First-principles data

Calculations on a sheet of VW2S3Se3 with GGA-PBEsol (remark: doubtful) yield a vacuum work function of 5.50 eV.
With LDA, we obtain for a two-dimensional crystal of Zn2In2S5 (+2% in-plane biaxial strain) (remark: doubtful) a vacuum work function of 4.22 eV.
With GGA-PBE, we obtain for a sheet of WS2 (-1% biaxial strain in its plane) a vacuum work function of 5.53 eV.
With r²SCAN, we obtain for a two-dimensional crystal of ZrTe2 a vacuum work function of 4.92 eV.